Simulation summary

Bi2O2Se (space group I4/mmm); r2SCAN meta-GGA; net magnetic moment: 0.00 μB/atom
VBO4 (space group I-4, no. 82); r²SCAN+rVV10; net magnetic moment: 0.00 μB/atom
Mn5PdS8 (space group F-43m, no. 216); r2SCAN meta-GGA; net magnetic moment: 0.64 μB/atom
ZrNb3Al2C2 (space group P3m1, no. 156); r2SCAN meta-GGA; net magnetic moment: 0.00 μB/atom
Sm3TiSb5 (space group P6_3/mcm, no. 193); DFT (PBEsol) (remark: 4f moments left out); net magnetic moment: 0.00 μB/atom
tetragonal Fe3B (space group I-4); r2SCAN meta-GGA; net magnetic moment: 1.82 μB/atom
Ti4TaN5 (space group I4/m); r2SCAN meta-GGA; net magnetic moment: 0.00 μB/atom
Th3Sb2As2 (space group I2_13, no. 199); r²SCAN+rVV10; net magnetic moment: 0.00 μB/atom
BaMg3TiN4 (space group Cm); r2SCAN meta-GGA; net magnetic moment: 0.00 μB/atom
rock-salt ScAs (space group Fm-3m); r2SCAN meta-GGA; net magnetic moment: 0.00 μB/atom
Ti3Nb (space group Pmmn); r2SCAN meta-GGA; net magnetic moment: 0.00 μB/atom
NiAs-type IrSb; r2SCAN meta-GGA; net magnetic moment: 0.00 μB/atom
ZnMnTeO6 (space group P4_2nm, no. 102); r²SCAN+U; net magnetic moment: 0.33 μB/atom
Sc2NiS (space group Cmcm, no. 63); r2SCAN meta-GGA; net magnetic moment: 0.00 μB/atom
BaSr2Ti2O7 (space group I4/mmm, no. 139); r2SCAN meta-GGA; net magnetic moment: 0.00 μB/atom
CuZn2InSe4 (space group I-42m, no. 121); HSE06+D3; net magnetic moment: 0.00 μB/atom
YScB4 (space group P6/mmm, no. 191); r2SCAN meta-GGA; net magnetic moment: 0.00 μB/atom
Cs3Bi7Se12 (space group Cm, no. 8); r²SCAN+rVV10; net magnetic moment: 0.00 μB/atom
Nb3B3C (space group Cmcm); r2SCAN meta-GGA; net magnetic moment: 0.00 μB/atom
BiIn2Se4 (space group Imma, no. 74); r²SCAN+rVV10; net magnetic moment: 0.00 μB/atom
Sr12Al14O33 (space group P1, no. 1); HSE06 hybrid DFT; net magnetic moment: 0.00 μB/atom
Cr6O11 (space group P-1, no. 2); r²SCAN+U; net magnetic moment: 0.82 μB/atom
Bi2InTe4 (space group R-3m, no. 166); r²SCAN+rVV10; net magnetic moment: 0.00 μB/atom
Ba2Au7In12 (space group P-6); r2SCAN meta-GGA; net magnetic moment: 0.00 μB/atom
Sr3Al2O6 (space group P1); HSE06 hybrid DFT; net magnetic moment: 0.00 μB/atom
AlAs; HSEsol; net magnetic moment: 0.00 μB/atom
Cs2Ti4O9 (space group C2/m, no. 12); r²SCAN+rVV10; net magnetic moment: 0.00 μB/atom
InP; HSE06 hybrid DFT; net magnetic moment: 0.00 μB/atom
ordered Hg0.8Cd0.2Se (space group I-4m2, no. 119); HSEsol; net magnetic moment: 0.00 μB/atom
CaO (space group Pm-3m); r2SCAN meta-GGA; net magnetic moment: 0.00 μB/atom
zinc-blende SiC; HSE06 hybrid DFT; net magnetic moment: 0.00 μB/atom
Ge2Te3 (space group C2/c); HSE06 hybrid DFT; net magnetic moment: 0.00 μB/atom